Simulation summary

Task: estimate the r²SCAN result for interstitial O at the interfaces of SiO₂ with both polar surfaces of 4H-SiC (Si-face 4H-SiC(0001)/SiO₂ interface 1, 0.3 Å on the 4H-SiC side, 1 C + 1 Si coordination for charge 0, 4 Si coordination for charge -2) (remark: one site in one model; a metastable level in HSE06; its depth differs with its charge; the same calculation in HSE06 missed its lab check).
Answer: transition level above valence band of 4H-SiC (-1/-2) 0.77 eV